When the Bi_Mn defect in TlCuMnSe2 (space group I-4m2) (1 in 5) is calculated with r²SCAN (remark: not the ground state), the mean dopant-site bond length (CN = 8) is 2.989 Å and the atomic volume change ΔΩ/Ω_0 is 3.510 %.
When Ge9C (space group Imm2) is calculated with PET-MAD-S 1.6 (machine-learned potential), the bulk modulus K is 75 GPa.